Formula, Theory, r(Nb–H) of the reacting bond in the first reactant [Å], Mayer bond order (MBO) of the reactive Nb–H bond in the first reactant, Hirshfeld atomic charge on niobium in reactant 1 [e], Second reactant's reacting H–Cl bond length [Å], Mayer's bond order for the reacting hydrogen-chlorine bond in the second-listed reactant
gas-phase protolysis NbH3Cp2 + HCl → NbH2Cp2Cl + H2, ωB97X-D3(BJ), 1.74, 0.85, 0.41, 1.28, 0.99